Simulation summary

Calculations on the reaction CH3OH* → CH3* + OH* on Mo(110) precovered with 2.7 CH2CHCH2 per nm² (1.12 nm² cell) with r2SCAN+rVV10//rev-vdW-DF2 (remark: the same calculation in rev-vdW-DF2 missed its lab check on clean surfaces' barriers; only an estimate, as no saddle converged) yield an activation barrier from the adsorbed reactant of 0.78 eV, a reverse activation barrier from the separately adsorbed products of 2.71 eV and an energy of the transition state less that on the clean surface, both relative to the gas of -0.16 eV.

With RPBE on rescaled r2SCAN geometries, we obtain for (100) cleavage through a layer of substitutional Hf on Cu sites in Cu (Fm-3m) (Hf coverage 3.92 atoms nm⁻² or 1 per 4 primitive 1×1 cells, no net cell charge, cleavage through a 1.79 Å interlayer gap) (remark: not checked against measurements) a relaxed work of separation (both faces together) of 2.63 J/m².